First-principles data

Q: What does r2SCAN+rVV10 give for zinc blende Al0.67Sc0.33N doped with 33.3% Ga on the cation sites (stress-free, Sc16Al16Ga16N48 SQS supercell, one configuration)?
A: The mean Bader charge on Ga atoms is 1.61 e, the mean Bader charge on Sc atoms is 1.87 e, the mean Bader charge on Al atoms is 2.48 e and the mean Bader charge on N atoms is -1.99 e.

Task: estimate the r2SCAN+rVV10 result for polar orthorhombic (Pca21) Hf0.5Zr0.5O2 with Ga on 6.25% of the cation sites and compensating vacancies on 1.56% of the O sites ((001) film at +2% biaxial strain, one quasi-random Hf15Zr15Ga2O63 cell).
Answer: mean Bader charge on Ga atoms 1.99 e, mean Bader charge on Hf atoms 2.73 e, mean Bader charge on Zr atoms 2.69 e and mean Bader charge on O atoms -1.35 e

Q: What does r2SCAN+rVV10 give for B1-phase GaN with Sc occupying 33.3% of cation sites (stress-free, Ga32Sc16N48 SQS supercell, one configuration)?
A: The mean Bader charge on Ga atoms is 1.70 e, the mean Bader charge on Sc atoms is 1.92 e and the mean Bader charge on N atoms is -1.78 e.